Simulation summary

[r²SCAN+rVV10] a-HfO2 slab with 6.7 surface OH per nm², reaction O-H* + Hf(NMe2)4 → O-Hf(NMe2)3* + HNMe2 (Hf(NMe2)4 = tetrakis(dimethylamido)hafnium) at a full inhibitor layer of benzoic acid (bound by PhCOOH + OH* → C7H5O2* + H2O; 5.0 per nm²), 1.19 nm² cell (remark: not checked against measurements; from a constrained structure, not a true saddle; one patch of a glass that a learned potential made): transition-state energy (relative to the separated reactants) = 8.02 eV, activation barrier (from the adsorbed state) = 8.76 eV, shift of the transition-state energy by the inhibitor (inhibited less uninhibited surface, each at its best site) = 10.08 eV